1. a-SiO2 (4.1 OH/nm²), band of the Hf-O stretch of O bonded to C and Hf (mixed with the O-C stretch of CH3 bonded to O; one mode per cell) at the reacting site after the step O-H* + O-Hf(OMe)3* → (O)2Hf(OMe)2* + MeOH (earlier: Hf(OMe)4 monomer binds at O-H and loses OMe as MeOH), 1.5 nm² cell: r2SCAN+rVV10 (remark: not checked against measurements; one small patch, and a learned potential made the glass; the product may have lower forms) infrared intensity (per cell, field normal to the surface) 46 km/mol